First-principles data

a-SiO2 (4.1 OH/nm²), reaction [C6H5N]H* + MoO2Cl2 → [C6H5N]MoO2Cl* + HCl at a full inhibitor layer of aniline (bound by aniline + OH* → C6H6N* + H2O; 3.4 per nm²), 1.45 nm² supercell, gas pressure 10 Pa / transition-state theory on rev-vdW-DF2//r2SCAN+rVV10 (remark: not checked against measurements; one patch of a glass that a learned potential made; the slab has a lower form; with estimated vibrations) / log10 of the rate constant of the reaction from the adsorbed state in s⁻¹ (400 °C) -0.6